With HSE06+D3(BJ), we obtain for V2SnS2Se4 [C2/m] a DOS near E_F (about ±0.2 eV) of 0.240 states/eV per atom.
With PET-MAD-S 1.6 (machine-learned potential), we obtain for rock-salt YP [Fm-3m] a v_L (polycrystal) of 6.094 km/s, a transverse acoustic velocity v_T in polycrystalline form of 3.717 km/s and a θ_D from elastic constants of 429.7 K.
With r2SCAN+rVV10, we obtain for intermetallic Cu5In2 [Cccm] a volume per atom of 14.3 Å^3/atom.
With GAM, we obtain for C14H18Br2At2N2 [P-1] a computed minimum direct energy gap of 2.341 eV.
With RPA@PBEsol, we obtain for hcp Rh [P63/mmc] (remark: doubtful: it includes the strain energy of another functional's geometry) an energy relative to fcc of 69.72 meV/atom.
Calculations on Cr2As (chromium arsenide) [Fm-3m] with hybrid DFT (HSE06) (remark: not the ground state) yield a computed band gap E_g of 0.00 eV.
With DFT (r2SCAN), we obtain for AlScYLaO6 [R3] (remark: doubtful) an electron band mass of 2.02 mₑ.
With hybrid DFT (HSE06), we obtain for Al2SSeTe [P1] (P1 configuration, 62% heteroatomic pairs) a lowest photon energy hν with α ≥ 10 μm⁻¹ of 3.985 eV, a reflectivity at 589 nm of 18.42 %, an index of refraction n for 589 nm light of 2.504, an absorption index k at 589 nm of 0.000, an index of refraction n for 193 nm light of 2.466 and an absorption index k at 193 nm of 1.928.
With DFT (r2SCAN), we obtain for RhAgGeS4 [Imma] a directionally averaged hole effective mass (harmonic mean) of 0.629 mₑ and a median ħω of optical transitions of 3.776 eV.
Calculations on Sb8S9 [R-3m] with r2SCAN+D3(BJ) yield a volume per atom of 25.2 Å^3/atom.
Calculations on Ca2Si3O8 [C2/m] (biaxial ε_∥ = +0.5%, (001) plane) with B3PW91 yield a computed band gap E_g of 6.58 eV.
Calculations on ordered Zr0.5Ti2.5C2 [P3m1] with DFT-PBEsol yield an enthalpy of formation of -0.75 eV per atom.
With DFT-PBEsol, we obtain for FeGe2 (iron germanide) [P4/mmm] (↑↓↑↓ spin stacking of (110) planes) a net spin moment of 0.00 Bohr magnetons per atom.
Calculations on intermetallic ZrIrGa5 [P4/mmm] (biaxial ε_∥ = +2%, (001) plane) with DFT-PBEsol (remark: doubtful) yield an E(ε) − E(0) of 6.765 meV/atom.
With MACE-MPA-0+D3(BJ) (machine-learned potential), we obtain for SnMg5S4Te2 [P3m1] a volume per atom of 27.8 Å^3/atom.
Calculations on KNaTa2O6 [Amm2] with DFT-PBEsol yield a cell parameter a of 7.937 Å, a b-axis lattice constant of 5.614 Å, a unit-cell parameter c of 5.614 Å, a density of 6.903 g/cc, an average nearest-neighbor distance of 2.140 Å and a smallest first-neighbour distance of oxygen of 1.968 Å.